DFT results

* monoclinic Sr₂CdWO₆: r2SCAN+rVV10 D_calc 6.97 g/cm3, energy above the convex hull of competing phases -10 meV/atom, cohesion energy 5.74 eV atom⁻¹
* Ho2ReB6 (Pbam): r²SCAN ΔEf -0.72 eV atom⁻¹